Simulation summary

BaZn2O3 (space group Cmc21); hybrid DFT (HSE06); calculated minimum direct band gap: 3.59 eV
Sr3Ni2In3 (space group C2/m), (1 0 0) face; DFT (r2SCAN) (remark: on the first side of (100), next to In and Sr); DFT-r2SCAN energy of side-by-side H2O dissociation products: -1.74 eV
HfTa2C2 (space group Immm), Si interstitial; DFT (r2SCAN); binding energy (BE) of one additional Si atom: -1.32 eV; volume occupied by a single inserted Si atom: 12.2 Å3; change in the cell's net magnetic moment due to a single silicon interstitial: 0.00 μ_B
Ca4Ti4O11 (space group P1), (-111) surface; r2SCAN+rVV10; surface formation energy: 1.38 J/m²
Ti5NbC6 (space group C2/m); DFT (r2SCAN); surface energy γ of the lowest-energy face in its most stable termination at the carbon-rich limit: 1.68 J/m²; electron work function for the energetically most favorable surface orientation and termination in the carbon-rich limit: 4.19 eV
Sr3CaGa8(SeO3)16 (space group P1); hybrid DFT (HSE06); magnetic moment per atom: 0.00 Bohr magnetons per atom
Hf3GeO8 (space group I-42m), neutral vacant Hf site, Hf-rich growth conditions; DFT (r2SCAN); E_f: 16.20 eV
Hf3OsCu2 (space group P4/mmm), (110) surface; DFT (r2SCAN); electron work function: 4.16 eV